titanium silicide TiSi2 (space group No. 70), vacancy-mediated Cd diffusion, on the Si sublattice, in a pair with one Si vacancy, cell setting with a < b < c / DFT-r2SCAN (remark: not checked against measurements; activation energies built on it missed their lab check) / in-plane migration barrier, (001) plane 0.99 eV / Em (3D), upper bound 1.26 eV / peak energy of the highest impurity–vacancy exchange step, measured from the most strongly bound impurity–vacancy pair 0.97 eV